First-principles data

formula  symmetry  system  method  remark  result  experiment
monoclinic GaCu₂Te₂Se  Cc, no. 9  -  r²SCAN+rVV10  -  bulk modulus 65 GPa  -
orthorhombic Ir₅Ac₂B₄  Fmmm, no. 69  -  r2SCAN meta-GGA  -  D(EF) with spin-orbit interaction 0.24 per eV per atom  -
tetragonal PbSrCs₂Br₆  P4/mmm, no. 123  -  r²SCAN+rVV10 shifted to the HSE06 gap  -  ordinary index no at 589 nm (E ⊥ c) 1.99; refractive index for 589 nm light polarised parallel to the c-axis 1.87  -
orthorhombic PaCe₂O₆  Immm, no. 71  -  r2SCAN meta-GGA  -  nearest-neighbour bond length d(Pa–O) 2.27 angstrom; nearest-neighbour bond length d(Ce–O) 2.40 angstrom  -
tetragonal AlInSc₂C  P4/mmm, no. 123  -  r2SCAN meta-GGA  -  dip position in the reflection spectrum 400 nm; dip reflectance 49 %  -
monoclinic Bi₂PdCa₂  C2/m, no. 12  -  r²SCAN+rVV10  -  D(EF) with spin-orbit interaction 0.41 per eV per atom  -
cubic WCu₃Te₄  P4̄3m, no. 215  -  r²SCAN+rVV10  -  bare plasma frequency ωpl 1.74 eV; rms Fermi velocity ⟨v_F²⟩^(1/2) 2.36 ×10⁵ m/s; product of resistivity and mean free path 40.7 ×10⁻¹⁶ Ω m²; current spin polarization 82 %  -
orthorhombic Sn₄RhNiBa₂  Amm2, no. 38  119Sn Mössbauer parameters  r2SCAN meta-GGA  -  mean IS (vs. CaSnO₃ or SnO₂) 1.97 mm/s  -
Rh2AgSn4  R-3m  -  r2SCAN meta-GGA  metallic, and in good metals electrons carry most of the heat  B/G ratio 2.95; longitudinal sound velocity 4.00 km s⁻¹; transverse elastic wave velocity vt 1.93 km s⁻¹; average sound velocity 2.17 km s⁻¹; Debye characteristic temperature 234 K; κph,min 0.57 W m-1 K-1  -
K3HgF6  P21/c  -  r²SCAN shifted to the HSE06 gap  -  refractive index in the long-wavelength limit 1.57; optical dielectric constant 2.45; index of refraction at 589 nm 1.60; birefringence in the long-wavelength limit 0.105; double refraction for 589 nm light 0.154; threshold energy for direct absorption of 1 per micrometer 1.56 eV  -
orthorhombic NiGdC₂  Amm2, no. 38  -  r2SCAN meta-GGA  -  modulus of the nickel nuclear quadrupole coupling e²Qq/h 4.80 MHz; maximum nickel nuclear quadrupole resonance (NQR) frequency 2.54 MHz; EFG tensor eigenvalue Vzz for C -2.98 ×10²¹ V/m²; EFG asymmetry parameter η at the C site 0.28  -
rhombohedral AmLi₃S₃  R3̄, no. 148  -  r2SCAN meta-GGA  -  magnetization M 0.86 μ_B/atom  -
AgAsF6  Fm-3m  -  r2SCAN meta-GGA  -  EFG tensor eigenvalue Vzz for Ag 0.00 ×10²¹ V/m²; EFG tensor eigenvalue Vzz for As 0.00 ×10²¹ V/m²; EFG tensor eigenvalue Vzz for F 21.4 ×10²¹ V/m²; EFG asymmetry parameter η at the F site 0.00  -
trigonal CsScS₂O₈  P3̄m1, no. 164  -  r2SCAN meta-GGA  -  effective mass of electrons 1.60 mₑ  -
tetragonal BiInAu₄Sb₂  I4/mmm, no. 139  -  r2SCAN meta-GGA  -  N(EF) 0.45 per eV per atom  -
orthorhombic Li₂GeS₃  Cmc2₁, no. 36  -  r²SCAN shifted to the HSE06 gap  -  threshold energy for direct absorption of 1 per micrometer 3.84 eV; calculated optical absorption onset relative to Eg 0.33 eV; threshold energy for direct absorption of 10 per micrometer 4.06 eV; linear absorption coefficient (direct transitions, 589 nm) 0.00 per μm; ideal solar cell efficiency η (thickness L = 0.5 μm, direct absorption) 0.2 %  -
B33 TiNi  Cmcm  -  r2SCAN meta-GGA  -  C44 107 GPa; C55 92.8 GPa; C66 6.3 GPa  -
tetragonal Pt₂Rh₅W  I4/mmm, no. 139  -  r2SCAN meta-GGA  -  mean Bader atomic volume of tungsten 12.6 Å3; mean Bader atomic volume of rhodium 13.9 Å3; mean Bader atomic volume of platinum 16.2 Å3  -
orthorhombic HfBa₂F₈  Pnma, no. 62  -  r2SCAN meta-GGA  -  density of states effective mass for electrons 8.1 mₑ; 300 K effective density of conduction-band states NC 5.8e+20 per cm³; energy offset of the second conduction band from the first 0.00 eV; effective mass (holes) 40 mₑ; hole density-of-states effective mass 28 mₑ; Nv at 300 K 3.6e+21 per cm³  -
orthorhombic Ta₂Sr₂O₇  Cmc2₁, no. 36  -  GW (G₀W₀@r²SCAN)  -  calculated direct band gap 5.12 eV; quasiparticle renormalization factor Z at the VBM 0.76; Z_CBM 0.82; calculated energy gap including spin-orbit interaction 5.05 eV; calculated direct gap Eg,dir with spin-orbit coupling included 5.08 eV  Ta2Sr2O7 (Cmcm): band gap = 4.5 eV
monoclinic GaSc₆Se₃S₂  C2/m, no. 12  -  r2SCAN meta-GGA  -  bulk resistivity times mean free path along the axis where the product is largest 31.5 ×10⁻¹⁶ Ω m²  -
Cu3Ga2(SeO3)6  P21/c  -  HSE06 hybrid DFT  -  calculated band gap 3.36 eV  -
rhombohedral InPtGe  R3̄m, no. 166  -  r2SCAN meta-GGA  -  mean Bader atomic volume of platinum 23.6 Å3; mean Bader atomic volume of indium 19.2 Å3; mean Bader atomic volume of germanium 17.0 Å3  -
trigonal CoBaIO₆  P312, no. 149  -  r2SCAN meta-GGA  -  effective mass of electrons 2.40 mₑ  -
orthorhombic IrNiCa₂Sb₂  Ibam, no. 72  -  r2SCAN meta-GGA  -  Ca 3d PDOS at EF (states/eV/Ca atom) 0.28; Ni 3d PDOS at EF (states/eV/Ni atom) 0.57; Ir 5d PDOS at EF (states/eV/Ir atom) 0.51; Sb 5s PDOS at EF (states/eV/Sb atom) 0.012; Sb 5p PDOS at EF (states/eV/Sb atom) 0.34  -
tetragonal Al₂Ba₂CsF₁₁  I4/mmm, no. 139  -  r2SCAN meta-GGA  -  electron effective mass in the ab plane 0.62 mₑ; effective electron mass in the c direction 0.59 mₑ  -
orthorhombic Sr₅Sb₄  Cmce, no. 64  -  HSE06 hybrid DFT  -  calculated direct band gap 0.98 eV; calculated energy gap including spin-orbit interaction 0.55 eV; calculated direct gap Eg,dir with spin-orbit coupling included 0.89 eV  -
ScHf2Zr5  I4/mmm  -  r2SCAN meta-GGA  -  average QTAIM charge of Sc 1.18 e; average QTAIM charge of Hf -0.74 e; average QTAIM charge of Zr 0.06 e  -
monoclinic C₈H₅NiS₃Se₂  P2₁, no. 4  -  r²SCAN+rVV10  -  occupied Se 4p band centre relative to the VBM -3.22 eV; S 3p orbital occupancy per atom 4.0; occupied S 3p band centre relative to the VBM -4.15 eV  -
trigonal Ti₃NiZnMgO₉  P3, no. 143  -  HSE06 hybrid DFT  -  highest Ni on-site moment magnitude within atom-centered spheres 1.71 μ_B  -
HoCuPb  P63/mmc  -  r2SCAN meta-GGA  -  reflectance at 450 nm 41 %; reflectance at 550 nm 47 %; reflectance at 633 nm 60 %; reflectance at 650 nm 62 %  -
tetragonal Rh₂SrAs₂  P4/nmm, no. 129  -  r2SCAN meta-GGA  -  reflectance at 450 nm 42 %; reflectance at 550 nm 47 %; reflectance at 633 nm 51 %; reflectance at 650 nm 53 %  -